Task: estimate the GGA-PBEsol result for Cs3NbO8 (I-42m).
Answer: shear modulus (Hill average) 11.56 GPa, Young's modulus (Hill average) 30.71 GPa, elastic constant C11 63.78 GPa, elastic constant C12 22.38 GPa and elastic constant C13 15.64 GPa